Computed values

Al2 Pd1 Ru1 (P4/mmm)
functional: GGA-PBEsol
remark: doubtful: the cell and its end members may not have kept one structure
E_mix (ref. PdAl and RuAl, both Pm-3m): -86.67 meV atom⁻¹